DFT results

PBEsol gives the (010) surface plane of Lu-Y-Ni-In compound LuYNi2In in Amm2, orthorhombic (slab thickness = 3.8 Å) an electronic density of states near the Fermi level (within about 0.2 eV) of 0.757 states/eV per atom.